compound & symmetry & case & functional & remark & result \\
\hline
La₁₂PdAuIn₄ & P-62m & - & PBEsol & - & electronic density of states near the Fermi level (within about 0.4 eV) 1.197 states/eV per atom; G_Hill 17.56 GPa; isotropic Young's modulus in the Voigt–Reuss–Hill (VRH) scheme 46.41 GPa; elastic modulus C11 69.41 GPa; elastic modulus C12 34.96 GPa; elastic modulus C13 34.61 GPa \\
ordered AgTe₀.₅S₀.₅ & Cmc2₁ & neutral vacant silver site (Va_Ag) (next to 3 Ag, 1 S and 2 Te), simulation box of 32 atoms & LDA & - & electronic density of states near the Fermi level (within about 0.4 eV) 0.175 states/eV per atom \\
Sr₄Pt₃P & Pmm2 & lanthanum on the strontium site (La_Sr) (next to 4 P and 3 Pt), 1 of 16 replaced & r2SCAN & - & electronic density of states near the Fermi level (within about 0.4 eV) 0.329 states/eV per atom \\
Hf₂Zr₂Al₃ & P6/mmm & tantalum on the zirconium site (Ta_Zr), 1 of 12 replaced & WC & - & electronic density of states near the Fermi level (within about 0.4 eV) 0.588 states/eV per atom \\
Au₃InGaSn & P2₁/m & neutral vacant tin site (Va_Sn), simulation box of 24 atoms & HSE06 & - & electronic density of states near the Fermi level (within about 0.4 eV) 0.296 states/eV per atom \\
TiIrCuAl₆ & P4mm & - & r2SCAN & - & electronic density of states near the Fermi level (within about 0.4 eV) 0.402 states/eV per atom \\
CrMn₂Si & P4/mmm & neutral vacant chromium site (Va_Cr), simulation box of 32 atoms & optB86b-vdW & doubtful & electronic density of states near the Fermi level (within about 0.4 eV) 0.941 states/eV per atom; spin polarisation near the Fermi level -25.07 %; total spin magnetic moment of the cell 4.942 μ_B; maximum local spin moment 0.959 μ_B \\
Bi₃Sb₂S & C2/m & - & PBEsol & - & electronic density of states near the Fermi level (within about 0.4 eV) 0.453 states/eV per atom \\
ZrTi2N3 & P-3m1 & neutral H interstitial, 48-atom cell & HSE06 & - & electronic density of states near the Fermi level (within about 0.4 eV) 0.306 states/eV per atom \\
NbMoSn₄ & I4/mcm & aluminum on the tin site (Al_Sn), 6.25% Al doping & PBEsol & - & electronic density of states near the Fermi level (within about 0.4 eV) 0.601 states/eV per atom \\
BaPdNiZn & R3m & calcium on the barium site (Ca_Ba), 1 of 8 replaced & HSE06 & - & electronic density of states near the Fermi level (within about 0.4 eV) 0.359 states/eV per atom \\
MnSn₂ & I4/mcm & niobium on the manganese site (Nb_Mn), 1 of 8 replaced & r2SCAN+rVV10 & - & electronic density of states near the Fermi level (within about 0.4 eV) 0.591 states/eV per atom; spin polarisation near the Fermi level -21.47 %; total spin magnetic moment of the cell 20.66 μ_B; maximum local spin moment 3.569 μ_B \\
TiAg₃Zn₁₂ & P4/mmm & neutral vacant silver site (Va_Ag) (site 2 of 2), simulation box of 32 atoms & HISS & - & electronic density of states near the Fermi level (within about 0.4 eV) 0.263 states/eV per atom \\
La₃Au₂Ag₃ & P31m & copper on the gold site (Cu_Au), 1 of 6 replaced & PBEsol & - & electronic density of states near the Fermi level (within about 0.4 eV) 0.749 states/eV per atom \\
V₁₄MoIr & P4/mmm & neutral vacant vanadium site (Va_V) (site 5 of 5), simulation box of 32 atoms & r2SCAN+SOC & - & electronic density of states near the Fermi level (within about 0.4 eV) 1.236 states/eV per atom \\
A15 Nb₃Si & - & magnesium on the silicon site (Mg_Si), 1 of 8 replaced & PBEsol & - & electronic density of states near the Fermi level (within about 0.4 eV) 1.091 states/eV per atom \\